DFT results

Eu2Os5GaSi8 (space group I4/mmm) was studied in PBE+U, where its lattice constant a equals 6.145 Å and its c lattice constant equals 13.21 Å.
AgCuCl2 (space group R-3m) was studied in DFT-PBEsol, where its lattice constant a equals 3.587 Å, its c lattice constant equals 19.19 Å, its theoretical density equals 5.647 g/cm3 and its mean nearest-neighbour distance equals 2.560 Å.
Zn4Ta2O9 (space group P-3c1) (under biaxial strain of -1.5% in the (0001) plane) was studied in DFT-r2SCAN, where its lattice constant a equals 5.106 Å, its c lattice constant equals 14.35 Å, its theoretical density equals 7.864 g/cm3, its mean nearest-neighbour distance equals 1.944 Å, its minimum first-shell distance around O equals 1.892 Å and its d_max from O to its first coordination shell equals 2.283 Å.
Ti3C2Si (space group P63/mmc) (+2.4% biaxial strain in the (0001) plane) was studied in DFT-PBEsol, where its lattice constant a equals 3.116 Å, its c lattice constant equals 17.34 Å, its theoretical density equals 4.456 g/cm3, its mean nearest-neighbour distance equals 2.213 Å, its minimum first-shell distance around Ti equals 2.097 Å and its d_max from Ti to its first coordination shell equals 2.195 Å. In the lab, unstrained Ti3C2Si (P63/mmc) shows a = 3.06, c = 17.69 Å and a density of 4.52 g/cm³ (theoretical density from lattice parameters).
ordered In0.25Ga0.25Al0.5Sb (space group R3m) was studied in DFT-PBEsol, where its lattice constant a equals 4.409 Å, its c lattice constant equals 43.22 Å, its theoretical density equals 4.968 g/cm3 and its mean nearest-neighbour distance equals 2.675 Å.
Within PBE+U, AgCuV2O4 (space group Cm) is found to have a lattice constant a of 5.468 Å, a cell parameter along the b axis of 3.071 Å, a c lattice constant of 23.90 Å and a conventional unit cell angle β of 90.30 deg.
Within r2SCAN+D3(BJ), ordered Hf0.5Zr0.5Cl4 (space group P2) (under biaxial strain of -0.75% in the (001) plane) is found to have a lattice constant a of 6.148 Å, a cell parameter along the b axis of 7.279 Å, a c lattice constant of 6.310 Å, a theoretical density of 3.437 g/cm3, a mean nearest-neighbour distance of 2.379 Å and a minimum first-shell distance around Hf of 2.301 Å.
Within DFT-r2SCAN, MgCo2O4 (space group Pmmn) (under biaxial strain of -3.6% in the (100) plane) is found to have a lattice constant a of 5.660 Å, a cell parameter along the b axis of 9.572 Å, a c lattice constant of 4.639 Å, a theoretical density of 5.449 g/cm3, a mean nearest-neighbour distance of 1.888 Å and a minimum first-shell distance around Mg of 1.983 Å.